Computed values

amorphous gallium-zinc oxide (2:1 Ga:Zn), Ga atom (bonded to 5 O; 3.61 Å from the defect) at an O vacancy (charge 0; the missing O was bonded to 3 Ga; nearest metals Ga at 1.4 Å, Ga at 1.5 Å, Ga at 2.8 Å, Ga at 3.4 Å and Ga at 3.6 Å) by DFT (r2SCAN) (remark: not checked against measurements; a learned potential made the glass; includes a lasting rearrangement of the glass; with the core hole its sign may differ) -> initial-state contribution to the Ga 1s binding energy shift from the average over Ga atoms in the defect-free film -0.31 eV, initial-state Ga 1s core-level binding energy shift relative to the same atom in the defect-free structure 0.07 eV
gallium(III) nitride, beryllium interstitial paired with gallium-site manganese, charge +1, Cs symmetry, local vibrational mode: the 7th highest of 7, in a phonon gap by DFT (r2SCAN) -> normalized kinetic energy distribution (KED) weight in the mode for a neighboring N atom 1.73 Å away from the defect's Be 0.38, fractional contribution of the defect's beryllium atom to the kinetic energy of the mode 0.20, fraction of the mode's kinetic energy on an N atom 1.66 Å from the defect's Be (larger fraction of 2 such atoms) 0.13, fractional contribution to the mode's kinetic energy from the smaller contributor of 2 nitrogen atoms 1.66 Å from the defect's beryllium 0.12, kinetic energy fraction of the mode localized on a Mn neighbor at 2.28 Å from the defect Be 0.06, vibration angle of the defect's Be atom with respect to the c-axis 55 deg